Computed values

With r²SCAN on HSE06 geometries, we obtain for the Hf–Sc complex (Hf(Al)–Sc(Al)) in w-AlN (charge -1, spin 1, about Cs symmetry, nucleus: Al with 4 N at 1.80 to 1.91 Å, 3.2 Å from the atom with the most spin, mean of 2 alike) (remark: the isotropic part lacks core polarization) an a_iso(²⁷Al) of 14.2 MHz and an axial part b of the aluminum-27 hyperfine interaction (A∥ = A_iso + 2b) of 0.81 MHz.